## La2MnFeSi2 (P-4m2)
GGA-PBE results
remark: doubtful: it includes the strain energy of another functional's geometry
energy of mixing from LaFeSi and LaMnSi in the P4/nmm structure: 13.54 meV/atom